As2 Cd1 Cs4 (R-3m) / r²SCAN / conduction-band effective mass 0.29 m0
O4 Sn3 Zn1 (P4mm) / rev-vdW-DF2 / conduction-band effective mass 0.57 m0